Formula; Symmetry; Case; Method; Remark; Result
orthorhombic Ge3C2; Imm2; neutral vacant germanium site (next to 2 C), 30-atom cell; r2SCAN; -; "mean outward shift of the defect site's first shell of neighbours 0.188 Å; largest shift of a host atom 0.481 Å"
tetragonal Sc4ZrCu; P4/mmm; neutral interstitial nitrogen, 24-atom cell; r2SCAN+rVV10; -; density of states within about 0.4 eV of the Fermi level 1.099 states/eV per atom
ZnSiO3 ilmenite; -; germanium atom occupying a silicon lattice site, 1 in 8; HSE06; -; substitution energy 3.24 eV
tetragonal Ni3Ge(100) slab; I4/mmm; 7.2 Å film; WC; -; density of states within about 0.2 eV of the Fermi level 1.145 states/eV per atom
tetragonal Sr3Ti2O6; I4/mmm; -; PBEsol; -; volume 13.7 Å³/atom
monoclinic Pt2Ni3CuAl6; Cm; gold atom occupying a platinum lattice site (next to 8 Al, 1 Cu, 4 Ni and 1 Pt), 1 in 6; r2SCAN; -; density of states within about 0.4 eV of the Fermi level 0.285 states/eV per atom
tetragonal Mg3AgCu2(110) slab; P4/mmm; 4.4 Å film; PBEsol; doubtful; density of states within about 0.2 eV of the Fermi level 0.467 states/eV per atom
rhombohedral Sc4PtNi2Au(10-10) slab; R-3m; 6.6 Å film; PBEsol; -; surface energy 1.55 J/m2
orthorhombic Y2SSe2; Cmcm; tellurium atom occupying a sulfur lattice site, 1 in 6; r2SCAN; -; "lattice constant a 3.965 Å; lattice constant b 13.12 Å; lattice constant c 9.744 Å; mean distance from the doped site to its 4 nearest neighbours 2.938 Å; change in volume per atom 2.424 %"
monoclinic ZrTi2Al5; C2/m; neutral vacant aluminum site (next to 6 Al, 4 Ti and 2 Zr), 32-atom cell, from the pure elements; r2SCAN; -; defect formation energy 2.73 eV
MgCu2O3; Pmmn; Ta substituting for Mg, 1 in 8; r2SCAN; -; "lattice constant a 4.082 Å; lattice constant b 9.484 Å; lattice constant c 3.156 Å; mean distance from the doped site to its 6 nearest neighbours 2.009 Å; change in volume per atom 2.222 %"
CaIrPtSi2; P4/nmm; neutral Pt-on-Ir antisite, 30-atom cell; r2SCAN; -; "mean outward shift of the defect site's first shell of neighbours 0.060 Å; largest shift of a host atom 0.060 Å"
orthorhombic ordered Cd0.4Zn0.6S0.4Se0.6(100) slab; Imm2; 4.0 Å film; r2SCAN; -; surface energy 0.35 J/m2
tetragonal RhGa4; P-421c; -; BLYP; doubtful: it includes the strain energy of another functional's geometry; energy of formation -0.11 eV/atom
FeCoNi4; P3m1; -; r2SCAN+rVV10; doubtful: it includes the strain energy of another functional's geometry; energy of formation 0.01 eV/atom
monoclinic WAs2; C2/m; tin atom occupying a tungsten lattice site, 25% Sn; HSE06; -; density of states within about 0.4 eV of the Fermi level 0.244 states/eV per atom
Y4PdZn2Al; -; (10-10) slab, about 7 Å thick ({211} on the underlying cubic axes), with Ga for the outermost Al; PBEsol; -; work function 3.25 eV
tetragonal Y2SiSe(101) slab; I41/amd; 10.3 Å film; HSE06; doubtful: it includes the strain energy of another functional's geometry; surface energy 0.92 J/m2
HfZr2Se3Te3; P3m1; neutral Zr vacancy (next to 3 Se and 3 Te), 36-atom cell; optB88-vdW; -; density of states within about 0.4 eV of the Fermi level 0.268 states/eV per atom
InSnBr3; R-3; (10-11) surface, 12.8 Å film; r2SCAN; -; calculated band gap 2.10 eV
monoclinic NbTi2SnS8; C2; freestanding sheet, 1 layer; rVV10; -; density of states within about 0.2 eV of the Fermi level 0.322 states/eV per atom
trigonal ordered Hf0.25Zr0.75Sb0.5P0.5; P3m1; neutral vacant zirconium site (site 1 of 3), 32-atom cell, from the pure elements; PBEsol; -; defect formation energy 4.04 eV
Ge15Si; Cm; neutral Ge vacancy (site 13 of 15), 64-atom cell; r2SCAN; -; "mean outward shift of the defect site's first shell of neighbours -0.361 Å; largest shift of a host atom 0.414 Å"
tetragonal Nb5Au2; I4/mmm; neutral niobium-on-gold antisite, 35-atom cell; PBEsol; -; density of states within about 0.4 eV of the Fermi level 0.918 states/eV per atom